We ran RPBE on r2SCAN geometries on the Ge_Si defect in tungsten disilicide [I4/mmm, no. 139] (remark: not checked against measurements; may not be converged with the cell's size) and found that its solution energy (against bulk Ge and bulk Si) is 0.79 eV.